CuAl3P2Se2 (P-4m2), +2% equibiaxial strain in (001), other strain components zero by PBEsol → energy relative to the unstrained cell 8.897 meV/atom, mean in-plane stress, positive in tension 3.276 GPa
Ca3PBr3 (Pm-3m) by HSE06 → computed smallest direct gap 2.596 eV, hole mass (harmonic mean over directions) 0.444 m_e, shear modulus (Hill average) 25.61 GPa, Young's modulus (Hill average) 62.90 GPa, elastic constant C11 88.66 GPa, elastic constant C12 13.47 GPa